CuCoPdO4 [Imma], at 300 K by r²SCAN+U → a-axis lattice thermal conductivity 18 W/(m·K), lattice thermal conductivity κ$_{l}$ in the b direction 20 W/(m·K), lattice thermal conductivity along the c axis 20 W/(m·K)
Bi2TeSe2 [R3m], at 300 K by r²SCAN+rVV10 → phonon thermal conductivity (κ$_{ph}$) 1.7 W/(m·K), lattice thermal conductivity κ$_{l}$ in the absence of isotopic disorder 1.7 W/(m·K), κ$_{L}$ at 100 nm grain size 1.1 W/(m·K), phonon thermal diffusivity 1.3 mm²/s, heat capacity at constant volume (C$_{v}$) 1.31 MJ/(m³ K), heat-capacity-weighted anharmonic phonon linewidth as a percentage of frequency 3.6 [experiment: Bi2TeSe2 (R-3m): thermal conductivity = 1.45 W/(m K) (n-type)]
infinite-layer SrFeO$_{2}$, at T = 600 K by r²SCAN+U → phonon thermal conductivity (κ$_{ph}$) 3.7 W/(m·K), lattice thermal conductivity κ$_{l}$ in the absence of isotopic disorder 3.7 W/(m·K), κ$_{L}$ at 100 nm grain size 3.1 W/(m·K), phonon thermal diffusivity 1.3 mm²/s, heat capacity at constant volume (C$_{v}$) 2.86 MJ/(m³ K), heat-capacity-weighted anharmonic phonon linewidth as a percentage of frequency 6.8
Ca2 Nb1 O6 Sc1 [P2$_{1}$/c, no. 14], at T = 600 K by r2SCAN meta-GGA → a-axis lattice thermal conductivity 2.9 W/(m·K), lattice thermal conductivity κ$_{l}$ in the b direction 2.7 W/(m·K), lattice thermal conductivity along the c axis 2.9 W/(m·K)
Sr2VS4 [Pnn2], at 300 K by r²SCAN+rVV10 → a-axis lattice thermal conductivity 0.72 W/(m·K), lattice thermal conductivity κ$_{l}$ in the b direction 0.69 W/(m·K), lattice thermal conductivity along the c axis 0.64 W/(m·K)
Ba1 Mg2 O8 P2 [R-3, no. 148], at T = 300 K by r2SCAN meta-GGA → a-axis lattice thermal conductivity 5.9 W/(m·K), lattice thermal conductivity κ$_{l}$ in the b direction 5.9 W/(m·K), lattice thermal conductivity along the c axis 2.2 W/(m·K)
RbV(SO4)2 [R-3], at 600 K by r²SCAN+U → a-axis lattice thermal conductivity 1.7 W/(m·K), lattice thermal conductivity κ$_{l}$ in the b direction 1.7 W/(m·K), lattice thermal conductivity along the c axis 0.72 W/(m·K)
CuSi2P3 [Cc], at 300 K by r2SCAN meta-GGA → phonon thermal conductivity (κ$_{ph}$) 25 W/(m·K), lattice thermal conductivity κ$_{l}$ in the absence of isotopic disorder 25 W/(m·K), κ$_{L}$ at 100 nm grain size 7.0 W/(m·K), phonon thermal diffusivity 13 mm²/s, heat capacity at constant volume (C$_{v}$) 1.91 MJ/(m³ K), heat-capacity-weighted anharmonic phonon linewidth as a percentage of frequency 0.64
YAuSe2 [Pmn21], at 300 K by r²SCAN+rVV10 → phonon thermal conductivity (κ$_{ph}$) 0.89 W/(m·K), lattice thermal conductivity κ$_{l}$ in the absence of isotopic disorder 0.89 W/(m·K), κ$_{L}$ at 100 nm grain size 0.79 W/(m·K), phonon thermal diffusivity 0.56 mm²/s, heat capacity at constant volume (C$_{v}$) 1.60 MJ/(m³ K), heat-capacity-weighted anharmonic phonon linewidth as a percentage of frequency 4.7
O'3-NaNiO2 [C2/m], at 600 K by r²SCAN+U → phonon thermal conductivity (κ$_{ph}$) 7.9 W/(m·K), lattice thermal conductivity κ$_{l}$ in the absence of isotopic disorder 7.9 W/(m·K), κ$_{L}$ at 100 nm grain size 6.8 W/(m·K), phonon thermal diffusivity 2.0 mm²/s, heat capacity at constant volume (C$_{v}$) 3.93 MJ/(m³ K), heat-capacity-weighted anharmonic phonon linewidth as a percentage of frequency 3.7
Ac1 I1 Tl1 [R-3m, no. 166], at T = 300 K by r²SCAN+rVV10 → a-axis lattice thermal conductivity 2.7 W/(m·K), lattice thermal conductivity κ$_{l}$ in the b direction 2.7 W/(m·K), lattice thermal conductivity along the c axis 0.61 W/(m·K)
B2 Ge1 Mn1 O6 [R-3, no. 148], at T = 600 K by r²SCAN+U → phonon thermal conductivity (κ$_{ph}$) 6.2 W/(m·K), lattice thermal conductivity κ$_{l}$ in the absence of isotopic disorder 6.3 W/(m·K), κ$_{L}$ at 100 nm grain size 4.9 W/(m·K), phonon thermal diffusivity 1.6 mm²/s, heat capacity at constant volume (C$_{v}$) 3.78 MJ/(m³ K), heat-capacity-weighted anharmonic phonon linewidth as a percentage of frequency 2.2
Mn1 Ru1 Sn1 Ta1 [F-43m, no. 216], at T = 600 K by r2SCAN meta-GGA → phonon thermal conductivity (κ$_{ph}$) 9.2 W/(m·K), lattice thermal conductivity κ$_{l}$ in the absence of isotopic disorder 9.4 W/(m·K), κ$_{L}$ at 100 nm grain size 6.8 W/(m·K), phonon thermal diffusivity 3.4 mm²/s, heat capacity at constant volume (C$_{v}$) 2.68 MJ/(m³ K), heat-capacity-weighted anharmonic phonon linewidth as a percentage of frequency 0.91
stannite-type Cu$_{2}$CdSnS$_{4}$, at T = 300 K by r2SCAN meta-GGA → phonon thermal conductivity (κ$_{ph}$) 6.1 W/(m·K), lattice thermal conductivity κ$_{l}$ in the absence of isotopic disorder 6.1 W/(m·K), κ$_{L}$ at 100 nm grain size 2.8 W/(m·K), phonon thermal diffusivity 3.4 mm²/s, heat capacity at constant volume (C$_{v}$) 1.80 MJ/(m³ K), heat-capacity-weighted anharmonic phonon linewidth as a percentage of frequency 2.1
Ni1 O4 Te1 [P2$_{1}$/c, no. 14], at T = 300 K by r²SCAN+U → phonon thermal conductivity (κ$_{ph}$) 20 W/(m·K), lattice thermal conductivity κ$_{l}$ in the absence of isotopic disorder 20 W/(m·K), κ$_{L}$ at 100 nm grain size 12 W/(m·K), phonon thermal diffusivity 7.1 mm²/s, heat capacity at constant volume (C$_{v}$) 2.76 MJ/(m³ K), heat-capacity-weighted anharmonic phonon linewidth as a percentage of frequency 0.91
P2 S6 Sr2 [P2$_{1}$/c, no. 14], at T = 600 K by r2SCAN meta-GGA → phonon thermal conductivity (κ$_{ph}$) 0.91 W/(m·K), lattice thermal conductivity κ$_{l}$ in the absence of isotopic disorder 0.91 W/(m·K), κ$_{L}$ at 100 nm grain size 0.75 W/(m·K), phonon thermal diffusivity 0.55 mm²/s, heat capacity at constant volume (C$_{v}$) 1.64 MJ/(m³ K), heat-capacity-weighted anharmonic phonon linewidth as a percentage of frequency 5.2
O11 Si4 V2 [P-1, no. 2], at T = 600 K by r²SCAN+U → phonon thermal conductivity (κ$_{ph}$) 2.0 W/(m·K), lattice thermal conductivity κ$_{l}$ in the absence of isotopic disorder 2.0 W/(m·K), κ$_{L}$ at 100 nm grain size 1.8 W/(m·K), phonon thermal diffusivity 0.66 mm²/s, heat capacity at constant volume (C$_{v}$) 3.08 MJ/(m³ K), heat-capacity-weighted anharmonic phonon linewidth as a percentage of frequency 5.4
Ca2 Cr1 O6 Sb1 [P2$_{1}$/m, no. 11], at T = 600 K by r²SCAN+U → a-axis lattice thermal conductivity 3.4 W/(m·K), lattice thermal conductivity κ$_{l}$ in the b direction 4.0 W/(m·K), lattice thermal conductivity along the c axis 3.4 W/(m·K)
C2 K2 Pt1 [P-3m1, no. 164], at T = 600 K by r2SCAN meta-GGA → phonon thermal conductivity (κ$_{ph}$) 3.8 W/(m·K), lattice thermal conductivity κ$_{l}$ in the absence of isotopic disorder 3.8 W/(m·K), κ$_{L}$ at 100 nm grain size 3.2 W/(m·K), phonon thermal diffusivity 2.3 mm²/s, heat capacity at constant volume (C$_{v}$) 1.60 MJ/(m³ K), heat-capacity-weighted anharmonic phonon linewidth as a percentage of frequency 6.1
Ag1 Cu1 Ge1 Hg1 Se4 [I-4, no. 82], at T = 300 K by r²SCAN+rVV10 → a-axis lattice thermal conductivity 0.65 W/(m·K), lattice thermal conductivity κ$_{l}$ in the b direction 0.65 W/(m·K), lattice thermal conductivity along the c axis 0.54 W/(m·K)
MnGa2Se4 [I-42m], at 600 K by r2SCAN meta-GGA → phonon thermal conductivity (κ$_{ph}$) 4.1 W/(m·K), lattice thermal conductivity κ$_{l}$ in the absence of isotopic disorder 4.2 W/(m·K), κ$_{L}$ at 100 nm grain size 2.7 W/(m·K), phonon thermal diffusivity 2.5 mm²/s, heat capacity at constant volume (C$_{v}$) 1.64 MJ/(m³ K), heat-capacity-weighted anharmonic phonon linewidth as a percentage of frequency 2.0
Ba4 P4 Sn1 [P4$_{2}$/nmc, no. 137], at T = 300 K by r²SCAN+rVV10 → phonon thermal conductivity (κ$_{ph}$) 1.7 W/(m·K), lattice thermal conductivity κ$_{l}$ in the absence of isotopic disorder 1.7 W/(m·K), κ$_{L}$ at 100 nm grain size 1.0 W/(m·K), phonon thermal diffusivity 1.4 mm²/s, heat capacity at constant volume (C$_{v}$) 1.20 MJ/(m³ K), heat-capacity-weighted anharmonic phonon linewidth as a percentage of frequency 3.1
β-Li$_{5}$AlO$_{4}$, at T = 600 K by r2SCAN meta-GGA → phonon thermal conductivity (κ$_{ph}$) 4.5 W/(m·K), lattice thermal conductivity κ$_{l}$ in the absence of isotopic disorder 4.5 W/(m·K), κ$_{L}$ at 100 nm grain size 3.9 W/(m·K), phonon thermal diffusivity 1.1 mm²/s, heat capacity at constant volume (C$_{v}$) 4.05 MJ/(m³ K), heat-capacity-weighted anharmonic phonon linewidth as a percentage of frequency 5.7
GaPSe3S [P1], at 300 K by r²SCAN+rVV10 → phonon thermal conductivity (κ$_{ph}$) 4.4 W/(m·K), lattice thermal conductivity κ$_{l}$ in the absence of isotopic disorder 4.5 W/(m·K), κ$_{L}$ at 100 nm grain size 2.7 W/(m·K), phonon thermal diffusivity 3.0 mm²/s, heat capacity at constant volume (C$_{v}$) 1.50 MJ/(m³ K), heat-capacity-weighted anharmonic phonon linewidth as a percentage of frequency 0.98